First-principles data

crystal  symmetry  theory  remark  GeSi7–SnSi7 mixing energy (Pmm2 endmembers as reference) [meV/atom]
ordered Sn0.0625Ge0.0625Si0.875  Amm2, orthorhombic  TPSS  doubtful: it includes the strain energy of another functional's geometry  3.398